Calculations on CH3O adsorbed on Mo(110) precovered with 10.7 O per nm² (1.12 nm² cell) with rev-vdW-DF2 (remark: the layer rearranges into a lower form than its reference; the layer has a lower arrangement that the search missed) yield a net Bader charge on the adsorbate of -0.47 e, a work function change on adsorption of -0.56 eV and a highest harmonic wavenumber of the adsorbate of 3056 cm-1.

With r²SCAN+rVV10, we obtain for w-ZnO:Ca with Ca at 25% of cation sites ((0001) layer under equibiaxial strain of +1%, one Zn36Ca12O48 special quasi-random cell, domain-wall-free polarity inversion through the h-BN-like layered structure) (remark: this method missed its lab check; real films switch at far lower fields) an intrinsic coercive field from the path's steepest slope (forward) of 16.6 MV/cm and an intrinsic coercive field from the path's steepest slope (backward) of 16.0 MV/cm.

Calculations on a single arsenic vacancy near the interface of fully strained In0.5Ga0.5As on (001)-oriented InP (z = 0.8 Å into In0.5Ga0.5As, with z = 0 at interface 1) with hybrid DFT (HSE06) (remark: one site in one model; shallow levels aren't counted) yield a stable charge across the gap of In0.5Ga0.5As of 1 e.

With DFT-PBEsol, we obtain for a Ti adatom on Au(100) (remark: the same calculation in r2SCAN+rVV10 missed its lab check on barriers; the adatom is metastable, as it's lower once it enters or rearranges the surface; functionals disagree on its spin) a hopping diffusion barrier in the easiest direction of 1.237 eV and a barrier for exchange with a surface atom of 0.114 eV.

With DFT (r2SCAN), we obtain for the P-4m2 phase of GaAlAs2 with silicon substituted for 3.12% of its gallium atoms (3.4×10²⁰ dopants per cm³) (long-range-ordered alloy, regularly spaced neutral dopants, constrained to the pristine r2SCAN cell) (remark: the same calculation in HSE06 missed its lab check) a change from spin-orbit coupling in the optical effective mass (undoped host with as many electrons in rigid bands) of 0.0 %.

Calculations on an N atom (in C2H6N; bonded to 2 C, and to Si of the surface) of reacted Ti(NMe2)4 (split into C6H18N3Ti (on N and Si) and C2H6N (on Si)) on clean β-Si3N4(0001) surface (adsorbed at an areal density of 0.67/nm²) with r²SCAN+rVV10 (remark: the surface is metastable, as it has a lower form; other products may be lower) yield a bond length N-C of 1.47 Å, a bond length N-Si (to the surface) of 1.76 Å and a height above the adsorbate-free surface's top heavy atom of 1.4 Å.

With harmonic transition-state theory on r²SCAN+rVV10//rev-vdW-DF2, we obtain for the Al(CH3)2–Cl bond-breaking step Al(CH3)2Cl* → Al(CH3)2* + Cl* on Al-terminated RuAl(100) with 2.5 acac nm⁻² preadsorbed (1.61 nm² cell, acac: acetylacetonate) (remark: the same calculation in rev-vdW-DF2 missed its lab check on clean surfaces' barriers; the saddle has no imaginary mode on a rigid slab; may be too fast, as any rise to the separated fragments isn't counted) a log10 of the forward rate constant in s⁻¹ (200 °C) of 1.8, a log10 of the forward rate constant in s⁻¹ (300 °C) of 3.6 and a log10 of the forward rate constant in s⁻¹ (400 °C) of 4.8.

With r²SCAN+rVV10, we obtain for the reaction Br* + H* → HBr(g) (recombinative desorption) at two neighbouring top atoms (Si-Br and Si-H) on otherwise H-terminated Si(111) (simulation box cross-sectional area: 1.15 nm2) (remark: this method missed its lab check on barriers; the products lie above the transition state; the saddle covers only part of the step) an activation barrier of 2.99 eV and an overall barrier (largest rise from any state to a later one, desorption included) of 3.29 eV.

With transition-state theory on r²SCAN+rVV10, we obtain for one He atom in MgSiO3 in the amorphous state (at one cell's bottleneck, in a ring of 2 Mg, 3 Si and 5 O atoms, centred 1.75 Å from the nearest atom of the undisturbed glass, closest contact He to O 2.10 Å) (remark: not checked against measurements; a learned potential made the glass; uncertain by an order of magnitude or more; a real film may be far more permeable) a log10 of the permeability in mol/(m s Pa) (that cell's, dilute gas, 25 °C) of -32.9, a log10 of the permeability in mol/(m s Pa) (that cell's, dilute gas, 200 °C) of -25.7, a log10 of the permeability in mol/(m s Pa) (that cell's, dilute gas, 400 °C) of -22.1 and a log10 of the permeability in mol/(m s Pa) (that cell's, dilute gas, 900 °C) of -18.4.

Calculations on an N dangling bond backed by three Ga, with the N replaced by Se, near the SiO2/polar GaN interfaces (interface 2 (SiO2 on N-polar GaN(000-1)), 1.0 Å into the GaN) with hybrid DFT (HSE06) (remark: one site in one model; a metastable level; this method missed its lab check) yield a transition level above valence band of GaN (+1/0) of 0.23 eV.

With LAK with a full core hole on r²SCAN geometries, we obtain for an O atom (neighbours Ga at 1.93 Å (which has 4 O), In at 2.20 Å (5 O), In at 2.37 Å (5 O), In at 2.42 Å (6 O); 3.18 Å from the defect) at an O vacancy (charge 0; the missing O was bonded to 2 In and 2 Ga; nearest metals Ga at 1.7 Å, In at 2.3 Å, Ga at 2.4 Å, In at 2.5 Å and Ga at 3.5 Å) in amorphous In-Ga mixed oxide with a molar In-to-Ga ratio of 3:1 (remark: such values missed their lab check; a learned potential made the glass; the structure isn't a minimum in HSE06; it may ionize in a larger cell) a shift of the onset of the O K-edge absorption (relative to the same atom without the defect) of 0.64 eV and a shift of the centroid of the O K-edge absorption (relative to the same atom without the defect) of -0.14 eV.

With HSE06 on r²SCAN geometries, we obtain for an O atom (bonded to 2 In and 2 Zn; 3.58 Å from the defect) at an O vacancy holding two H (charge +2; as one H on metal and a hydroxyl; the missing O was bonded to 2 In and 2 Zn; nearest metals In at 1.9 Å, Zn at 2.1 Å, Zn at 2.2 Å, In at 2.6 Å and Zn at 3.7 Å) in amorphous 5:1:3 indium-gallium-zinc oxide (remark: such values missed their lab check; a learned potential made the glass) a quadrupole coupling C_Q of ¹⁷O of 3.02 MHz.

Calculations on the band of the umbrella of CH3 bonded to N (mixed with the antisymmetric deformation of CH3 bonded to N; 9 modes per cell) at the reacting site after the step Hf(NMe2)4 → Hf(NMe2)3* + NMe2* on bare Al(111) (1.1 nm² cell) with rev-vdW-DF2 (remark: such values missed their lab check in r2SCAN+rVV10; the product may have lower forms) yield a harmonic wavenumber (intensity-weighted mean) of 1394 cm-1.

Calculations on interstitial O near the interface of amorphous HfO2 on amorphous SiO2 (5.3 Å into the amorphous HfO2 from interface 1, bonded to 2 O at charge +2, bonded to 3 Hf at charge -2) with hybrid DFT (HSE06) (remark: one site in one model; a metastable level; the defect moves or rebonds away from this site; this method missed its lab check; includes rebonding) yield a vertical level above valence band of amorphous HfO2 (charge -1 to -2) of 3.17 eV, a relaxation energy after the vertical transition (charge -1 to -2) of 1.90 eV, a vertical level above valence band of amorphous HfO2 (charge -2 to -1) of 0.04 eV, a relaxation energy after the vertical transition (charge -2 to -1) of 1.23 eV and a mass-weighted displacement ΔQ between the charge states (-1/-2) of 9.4 amu^½ Å.

With DFT (r2SCAN), we obtain for an O atom (bonded to 1 Ga and 3 Zn; 3.88 Å from the defect) at interstitial H (charge -1; as a hydroxyl; nearest metals Zn at 2.6 Å, Ga at 2.6 Å, Zn at 2.7 Å, Zn at 2.8 Å and Ga at 2.9 Å) in amorphous Ga-Zn mixed oxide with a molar Ga-to-Zn ratio of 1:1 (remark: such values missed their lab check; a learned potential made the glass; metals trap two of the electrons) a quadrupole coupling C_Q of ¹⁷O of 2.13 MHz and a field-gradient asymmetry η of 0.75.

Calculations on a C atom (bonded to 3 H and C; one of 2 alike) of intact adsorbed AlMe2(OiPr) on bare, unpassivated (110) GaAs (adsorbed at an areal density of 0.74/nm²) with r²SCAN on r²SCAN+rVV10 geometries yield a Bader charge of C (ground state) of 0.18 e, a Bader charge of C (with the core hole, counting its charge) of -1.10 e, an adsorbate's gain of Bader electrons with the core hole (which overstates the charge transfer) of 0.13 and a range of the initial-state C 1s shifts over the like atoms (highest less lowest) of 0.21 eV.

With r²SCAN on HSE06 geometries, we obtain for Al on Ti's site next to F on O's site in rutile TiO2 (P42/mnm) (charge -1, spin 1/2, about C1 symmetry, nucleus: F with 1 Al at 1.91 Å and 2 Ti at 2.18 to 2.20 Å, part of the defect, 4.44 Å from the atom with the most spin) (remark: in a test radical the isotropic part was over 25% off the all-electron value) an isotropic ¹⁹F hyperfine coupling a of -0.77 MHz and an axial ¹⁹F hyperfine coupling b (A∥ = a + 2b) of 0.18 MHz.

With r²SCAN+rVV10//rev-vdW-DF2, we obtain for the reaction AlH(CH3)2Cl* → AlH(CH3)Cl* + CH3* on Al-terminated NiAl(100) (remark: this method puts whole depositions too far uphill; a bond is so stretched that an adsorbate may be little more than its pieces) a reaction energy (each species adsorbed separately) of -0.59 eV.

Calculations on O2 on Cp-precovered Ru(10-15) (1.8 Cp/nm²) (slab area 1.69 × 10⁻¹⁴ cm² per cell) with rev-vdW-DF2 (remark: this method missed its lab check on clean surfaces; the program warned about an electronic state; an adsorbed state may be short-lived; only a state on top of the layer, and a chemisorbed one may have been missed; it may split as it lands) yield an adsorption energy (negative if bound) of -0.21 eV.

With DFT (r2SCAN), we obtain for a Zn atom (bonded to 4 O at 1.94 to 2.02 Å) (the lower in coupling of 2 such) in amorphous In-Zn mixed oxide with a molar In-to-Zn ratio of 1:5 (undefected host, quenched structure no. 4) (remark: such values missed their lab check; a learned potential made the glass) a quadrupole coupling C_Q of ⁶⁷Zn of -13.0 MHz and a field-gradient asymmetry η of 0.67.

Calculations on a free-standing (001) slab of polar orthorhombic (Pca21) HfO2 with 6 cation layers (polar axis c, 1×2 cell, 2 OH⁻ on the positive face and 2 H⁺ on the negative face, doped with 1 Zr for Hf per 52 Å² cell, dopants in the middle layers) with r²SCAN+rVV10 (remark: not checked against measurements) yield a mean change on doping in the bond vectors of cation layer 1 (counted from the polarization's positive face) of 0.00 Å, a mean change on doping in the bond vectors of cation layer 2 (counted from the polarization's positive face) of 0.01 Å, a mean change on doping in the bond vectors of cation layer 3 (counted from the polarization's positive face) of 0.01 Å, a mean change on doping in the bond vectors of cation layer 4 (counted from the polarization's positive face) of 0.01 Å, a mean change on doping in the bond vectors of cation layer 5 (counted from the polarization's positive face) of 0.00 Å and a mean change on doping in the bond vectors of cation layer 6 (counted from the polarization's positive face) of 0.00 Å.

Calculations on the complex formed by a vacancy on the silicon sublattice and boron incorporated on the germanium sublattice in zinc-blende SiGe (F-43m, cubic) (ordered alloy, total magnetic moment 0 μB for q = +1 and 1 μB for q = 0) with DFT (r2SCAN) (remark: one charge would lose its carrier to a band; depends on the cell's size; such barriers missed their lab check, and real ones can be far lower) yield a classical capture barrier from the configuration-coordinate curves (hole capture at charge 0) of 0.03 eV.

With DD-PBE0 on HSE06 geometries, we obtain for N on O's site next to interstitial Cu in monoclinic HfO2 (P21/c) (charge -1, spin 1/2, on the O site with 4 Hf at a mean 2.20 Å, about C1 symmetry, nucleus: Cu with 3 O at 1.97 to 2.24 Å, 1 N at 2.11 Å and 6 Hf at 2.63 to 2.82 Å, part of the defect and with the most spin) (remark: this charge is never the stable one) a net spin on the atom (in its Voronoi cell) of 0.262 electrons.

Calculations on Gd-doped polar orthorhombic Hf0.5Zr0.5O2 (Pca2₁) with Gd on 6.25% of cation sites and charge-compensating vacancies on 1.56% of O sites (+2% biaxially strained (001) film, disorder represented by a single Hf15Zr15Gd2O63 SQS, concerted polarization flip via Pbcm as the oxygens pass between cations from one side of their plane to the other) with DFT (LDA) (remark: not checked against measurements) yield a switching barrier of 140.3 meV per formula unit, an energy of the reversed state relative to the start, with the dopants left in place of 4.2 meV per formula unit and a spontaneous polarization (half the charge switched along c) of 67.0 μC/cm².